Crystal & Symmetry & Case & Theory & Remark & log10 of the vacancy concentration per host atom required to trap 50% of the Br at 100 °C & log10 of the vacancy concentration per host atom required to trap 50% of the Br at 400 °C & log10 of the vacancy concentration per host atom required to trap 50% of the Br at 800 °C \\
\hline
AlTiN$_{2}$ & No. 141 & Br bound to the Al vacancy & RPBE on rescaled r2SCAN geometries & not checked against measurements; the small cell strains the interstitial, raising its energy; the lone vacancy reconstructs, with one Ti atom moved from its own site to a site of Al & -25.9 & -14.3 & -8.9 \\